Formula & Symmetry & Case & Method & Result \\
\hline
Al2Se4Zn & #74 & - & r²SCAN & ε∞ (r2SCAN) 10.81 \\
AuSi & #63 & - & the learned potential PET-MAD, at its own relaxed structure and not DFT's & V0 (MLIP-relaxed structure) 19.22 A^3/atom; MLIP formation energy (MLIP-relaxed structures) 0.107 eV/atom; formation energy with respect to competing phases, with relaxations and energies from the same ML interatomic potential 109 meV atom⁻¹ \\
InN5Zr3 & #186 & - & r²SCAN & ρ 6.15 g cm⁻³; formation energy ΔEcp relative to the most competing phases 77 meV atom⁻¹; cohesive energy per atom 6.17 eV/atom \\
AgF6Nb & #225 & - & r²SCAN & bulk modulus B0 31 GPa \\
AlO4P & #174 & - & HSE & calculated minimum direct energy gap 6.08 eV \\
ScTi2Mn & P63/mmc & - & r²SCAN & net magnetization 0.64 μ_B/atom \\
InZr2SiN5 & P63/mmc & - & r²SCAN & calculated minimum direct energy gap 1.47 eV \\
BBiNi & #2 & - & r²SCAN+rVV10 & ρ 9.40 g cm⁻³; formation energy ΔEcp relative to the most competing phases 76 meV atom⁻¹; cohesive energy per atom 4.68 eV/atom; DOS(EF) 0.37 per eV per atom \\
AgAs5Si3 & #20 & - & r²SCAN+rVV10 & atomic volume 21.8 A^3/atom \\
Rb2Mg3GeP4 & C222 & - & r²SCAN+rVV10 & bulk modulus B0 30 GPa \\
B3LuO6 & #29 & no spin & r²SCAN & formation energy from the elements -2.88 eV/atom \\
cementite-type Pd3Si & - & - & r²SCAN & atomic volume 14.5 A^3/atom \\
In2PdSe4 & #14 & - & r²SCAN+rVV10 & formation energy from the elements -0.52 eV/atom \\
Fe3Ni & #223 & - & r²SCAN & highest magnetic moment on any atom 2.88 μB; magnetisation μ0M 2.28 T; magnitude of the spin polarization at the Fermi level 66 %; energy of the lowest non-ferromagnetic order relative to the ferromagnetic state 215 meV per magnetic atom \\
Ag2RhSiSe5 & P21/m & - & r²SCAN+rVV10 & formation energy from the elements -0.33 eV/atom \\
W2Fe3Co & R-3m & - & r²SCAN & ρ 13.00 g cm⁻³; formation energy ΔEcp relative to the most competing phases 216 meV atom⁻¹; cohesive energy per atom 5.65 eV/atom; DOS(EF) 1.16 per eV per atom \\